Computed values

At the r2SCAN+rVV10 level, initially bare Mo(110), after adsorbing 28.6 F per nm² (0.84 nm² cell) (remark: a rebuilt layer, which a real surface needn't reach; from a provisional projection) shows a mean ICOHP in the starting surface of the molybdenum–molybdenum back bonds that remain intact, surface Mo subsequently bonded to 3 added F of -2.27 eV and a bond-averaged ICOHP for intact back bonds from surface Mo with 3 added F to neighboring Mo, after modification of -2.13 eV.